First-principles data

Crystal  Space group  Case  Functional  Remark  Result
MgNi3  No. 12  In_Mg center (20-fold site), 1 out of 9  PBEsol  -  substitution energy 0.36 eV
Cd3Ga2GeO8  Cm  neutral Cd vacancy (site 2 of 3), 28-atom cell  DD-r2SCANH  doubtful  calculated widest gap near the Fermi level 1.473 eV
CuGaSi2Sr (100)  No. 119  4.3 Å thick film  r2SCAN+SOC  -  work function 3.54 eV
Hf3PtAl3Ge2  P31m  neutral Pt-on-Hf antisite, 27-atom cell, from the pure elements  r2SCAN  -  formation energy 0.80 eV
Fe4P2Sc  No. 136  Pt_Fe center, 1 out of 16  r2SCAN+rVV10  -  density of states within about 0.4 eV of the Fermi level 0.543 states/eV per atom; spin polarisation near the Fermi level -33.36 %; net spin moment of the cell 37.46 μB; largest spin moment on one atom 2.752 μB
HfPt2Si2  I4/mmm  (100) surface, 7.9 Å film  r2SCAN  -  mean distance to the nearest neighbour 2.431 Å; distance between the film's outermost nuclei 6.747 Å; shortest distance between two atoms 2.322 Å
Ag3Pt2  No. 10  neutral Vac_Ag center (site 3 of 3), 30-atom supercell, Pt-rich conditions  MACE-MPA-0 (machine-learned potential)  -  formation energy 0.92 eV
MoTe2  P-6m2  sheet, 4 layers  rVV10  -  cleavage energy 0.43 J/m2